a-Si3N4 surface bearing 4.3 NH2 groups and 4.3 NH groups per nm², bis(ethylcyclopentadienyl)ruthenium adsorbed on a full inhibitor layer of CF3COOH (bound by CF3COOH + NH2* → C2O2F3* + NH3; 3.4 per nm²), 1.16 nm² periodic slab model | optB88-vdW//r2SCAN+rVV10 (remark: not checked against measurements; one patch of a glass that a learned potential made; the slab has a lower form) | ΔE_ads for the molecularly adsorbed state (negative = stable) -0.96 eV
one Br atom on free-standing monolayer h-BN with a four-atom hole (one N and its three neighbours) whose 6 rim atoms are replaced by O, permeation TS | rev-vdW-DF2 on r2SCAN+rVV10 geometries | M_tot (spin) 1 μB
a free-standing (100) film of 4 cation layers cut from polar orthorhombic (Pca21) HfO2, polar axis c, bare | one-shot HSE06 on r2SCAN+rVV10 orbitals and geometries (remark: this method missed its lab check; the k-mesh can miss a band edge) | ionisation energy I from bulk E_v (mean of top and bottom faces) 8.70 eV
the gas-phase dissociative electron attachment e⁻ + YH(OMe)2 → Y(OMe)2⁻ + H | B2GP-PLYP-D3(BJ)//ωB97X-D3(BJ) (remark: not checked against measurements) | thermodynamic threshold (T = 0 K) 2.05 eV
diamond cubic silicon (space group Fd-3m, no. 227), substitutional Pd atom, charge +1, spin 1/2, about C3v symmetry, nucleus: Si with 3 Si at 2.34 to 2.38 Å and 1 Pd at 2.38 Å, 3.99 Å from the atom with the most spin, mean of 3 alike | r2SCAN on HSE06 geometries | spin-up minus spin-down electron count in the atom's Voronoi cell 0.039 electrons
technetium–ruthenium neutral-atom pair in isolation, most stable electronic state found | scalar-relativistic r2SCAN | energy spacing of the two most stable electronic configurations identified at an interatomic distance of 1.4 Å 0.05 eV | energy spacing of the two most stable electronic configurations identified at an interatomic distance of 1.5 Å 0.05 eV | energy spacing of the two most stable electronic configurations identified at an interatomic distance of 1.6 Å 0.02 eV | energy spacing of the two most stable electronic configurations identified at an interatomic distance of 1.8 Å 0.01 eV | energy spacing of the two most stable electronic configurations identified at an interatomic distance of 2 Å 0.14 eV
Hf0.5Zr0.5O2 in the tetragonal P42/nmc structure with Sc replacing 6.25% of the cations and F replacing 3.12% of the anions, zero external stress, random alloy modelled by one Hf15Zr15Sc2O62F2 SQS | r2SCAN+rVV10 | effective coordination number of Sc 6.1 | mean bond length at Sc sites 2.115 Å | effective coordination number of Hf 6.4 | mean bond length at Hf sites 2.130 Å | effective coordination number of Zr 6.8 | mean bond length at Zr sites 2.156 Å
gas-phase dissociative electron attachment e⁻ + GeH3(iBu) → GeH3⁻ + iBu | r2SCAN-D4//ωB97X-D3(BJ) (remark: not checked against measurements) | thermodynamic threshold (T = 0 K) 1.35 eV
gas-phase reaction SiH(SH)⁻ → SiH + SH⁻ | ωB97M-V//ωB97X-D3(BJ) (remark: not checked against measurements) | 0 K dissociation energy 2.30 eV
fully strained (unrelaxed in-plane) epitaxial Au layer on Ag(110) | rev-vdW-DF2 (remark: the same calculation in r2SCAN+rVV10 missed its lab check on wetting) | energy change per atom on transferring metal from its unstrained bulk to monolayer 1 (negative when it wets) -0.09 eV | energy per atom to add ML 2, referenced to strain-free bulk metal 0.01 eV | energy per atom to add ML 3, referenced to strain-free bulk metal 0.03 eV | formation energy of the first monolayer per unit area, from the bulk metal and the bare substrate -0.12 J m-2 | E_b per atom at 1 ML vs. free atoms (positive = bound) 3.46 eV | energy of the substrate-capped first monolayer relative to the uncapped overlayer, per film atom -0.07 eV
Si3Ge (P-4m2) doped with indium to 7.5×10²⁰ cm⁻³ (6.25% of the germanium sites), periodically doped ordered alloy, neutral impurities, r2SCAN cell parameters from before doping, excluding SOC | LAK on r2SCAN geometries (remark: not checked against measurements) | valence band maximum relative to the Fermi level 0.247 eV | E_C − E_F 1.065 eV
the gas-phase dissociative ionization e⁻ + YCl2(OiPr) → YCl(OiPr)⁺ + Cl + 2 e⁻ | PBE0-D3(BJ)//ωB97X-D3(BJ) (remark: not checked against measurements) | thermodynamic threshold (T = 0 K) 11.08 eV
C2H6 on O-precovered W(110) (half monolayer, threefold hollows, 2×1 periodicity), molecularly adsorbed at 0.88 per nm² | r2SCAN+rVV10 | smallest interatomic distance between non-bonded adsorbate H and surface W atoms 2.84 Å | largest C-H bond length change upon adsorption 0.009 Å | largest change in carbon-carbon bond length on adsorption -0.004 Å
wurtzite-structure Al0.75Sc0.25N with 6.25% cation-site occupancy by silicon and 2.08% charge-compensating metal-site vacancies, (0001) thin film under +3% biaxial strain, one quasirandom Al32Sc12Si3N48 supercell | PBEsol (remark: not checked against measurements) | v_L along c at constant D 8.21 km s⁻¹
gallium zinc oxide (amorphous, 1 Ga per 1 Zn), Zn atom (bonded to 4 O; 3.88 Å from the defect) at interstitial H (charge +1; as a hydroxyl; nearest metals Ga at 2.4 Å, Ga at 2.4 Å, Ga at 2.9 Å, Ga at 3.1 Å and Ga at 3.7 Å) | LAK on r2SCAN geometries (remark: such values missed their lab check; a learned potential made the glass) | ⁶⁷Zn quadrupolar coupling constant C_Q -30.4 MHz
normal Zn-O bond near the amorphous SiO2/amorphous InGaZnO4 interface (model 2), 0.1 Å into the amorphous SiO2 from interface 1, total charge 0, reaction: Zn-O + HF → Zn-F + H-O | HSE06 (remark: one path at one site in one model; an end point may not be fully relaxed; may include a change elsewhere in the stack; not checked against measurements) | formation energy of the initial state from the neutral site and gas-phase HF 0.21 eV | energy at the top of the minimum-energy path relative to the unreacted neutral site and isolated HF 0.77 eV | final-state energy relative to the isolated neutral site and gas-phase HF -0.22 eV
diamond (carbon), Cl interstitial, charge state +1, free-carrier scattering neglected, defect concentration 1 × 10²⁰ cm⁻³ | r2SCAN + T-matrix and Boltzmann transport (remark: this method missed its lab check on dopants that give free carriers) | mean inverse phonon lifetime at 4 THz from defect-induced force-constant changes alone 1.3 ns⁻¹ | mean inverse phonon lifetime at 6 THz from defect-induced force-constant changes alone 12 ns⁻¹ | mean inverse phonon lifetime at 8 THz from defect-induced force-constant changes alone 120 ns⁻¹ | mean inverse phonon lifetime at 12 THz from defect-induced force-constant changes alone 87 ns⁻¹ | mean inverse phonon lifetime at 16 THz from defect-induced force-constant changes alone 130 ns⁻¹ | mean inverse phonon lifetime at 24 THz from defect-induced force-constant changes alone 180 ns⁻¹
LaPt2Si2 (space group P4/nmm), r2SCAN structure | PBEsol + Boltzmann transport with a constant mean free path (remark: the same calculation in r2SCAN missed its lab check; the mean Hall coefficient's sign depends on the scattering that is assumed; so anisotropic that a polycrystal's value can lie far from the mean) | normal Hall coefficient at 295 K (low field along a, negative for n-type conduction) -1.50 ×10⁻¹⁰ m³/C | low-field ordinary R_H (295 K, H ∥ c) 0.972 ×10⁻¹⁰ m³/C | direction-averaged initial slope dρ_H/dB of the ordinary Hall resistivity at 295 K (negative if electron-like) -0.677 ×10⁻¹⁰ m³/C
dissociative electron attachment to gas-phase SnH3Br yielding SnH2Br⁻ + H | B2GP-PLYP-D3(BJ)//ωB97X-D3(BJ) (remark: not checked against measurements) | thermodynamic threshold (T = 0 K) 0.45 eV
F⁻ attack on a Si(OSiH3)2F-OSiH3 cluster representing SiO2 with Si–O bond rupture in aqueous medium, associative attack at 1 molar etchant, with 3 more water molecules included explicitly | PBE0-D3(BJ)/SMD//B3LYP-D4 (remark: this method missed its lab check) | free energy of the pre-reaction complex with respect to the isolated reactants at 25 °C 29.7 kJ mol⁻¹ | first transition-state free energy referenced to the reactants at infinite separation (silicon–fluorine bond formation, 25 °C) 42.2 kJ mol⁻¹ | Gibbs free energy at 25 °C of adduct intermediate Int1 referenced to the infinitely separated reactants 12.7 kJ mol⁻¹ | ΔG of TS2 vs. separated reactants (Si–O formation, 25 °C) 47.7 kJ mol⁻¹ | Gibbs energy ΔG of the 2nd intermediate (addition complex) relative to the infinitely separated reactants at 25 °C 47.8 kJ mol⁻¹ | free energy of the third transition state (3 hydrogen transfers) relative to the isolated reactants at 25 °C 82.0 kJ mol⁻¹
F migration (inward) at TaSi2(10-12) (Si termination), 1.0 fluorine atoms nm⁻², surface to subsurface (depth ≤ 2.15 Å), most stable site in each region | BEEF-vdW + harmonic transition-state theory on rescaled rev-vdW-DF2 geometries and vibrations (remark: not checked against measurements) | base-10 logarithm of the rate constant in s⁻¹ at 200 °C -25.7 | base-10 logarithm of the rate constant in s⁻¹ at 300 °C -19.1 | base-10 logarithm of the rate constant in s⁻¹ at 400 °C -14.5
gas-phase reaction Co(acac)(C4H6) → Co(acac) + butadiene, C4H6: butadiene, acac: acetylacetonato | ωB97M(2)//PBE0-D3(BJ) (remark: not checked against measurements; a ground state's spin is unsure) | bond dissociation energy at 298 K (as an enthalpy) 218.4 kJ mol⁻¹
regular Si–Si bond near the Si(001)/SiO2 interface, 0.2 Å into the amorphous SiO2 from interface 2, total charge 0, reaction: Si-Si + H2 → Si-H + H-Si | r2SCAN+rVV10 + transition-state theory with a kT/h prefactor (remark: one path at one site in one model; a route with other bond changes is lower; not checked against measurements) | log10 of the zero-point-energy-corrected forward reaction frequency in Hz (s⁻¹) at 125 °C -16.9 | log10 of the zero-point-energy-corrected forward reaction frequency in Hz (s⁻¹) at 400 °C -4.5 | log10 of the ZPE-corrected reverse rate constant in s⁻¹ at 125 °C -12.3 | log10 of the ZPE-corrected reverse rate constant in s⁻¹ at 400 °C -1.7
shorted metal-ferroelectric-metal structure of Pca2_1 Hf0.5Zr0.5O2(001) with W(110) as top and bottom electrodes, 8 cation planes thick, ordered alloy, bcc W strained to fit the film, abrupt single-domain model, polarization counted from cubic fluorite, with Ta in place of all the outermost cations and 1/2 O added for each outermost cation at its top interface, polarized toward the top interface | LDA on r2SCAN+rVV10 geometries (remark: the same calculation in HSE06 missed its lab check) | E_C − E_F at the interface that the polarisation points away from 1.26 eV | n-type SBH (polarization into the interface) 0.98 eV | Schottky barrier for holes Φ_Bp (P away from the contact) 2.73 eV | p-type SBH (polarization into the interface) 3.01 eV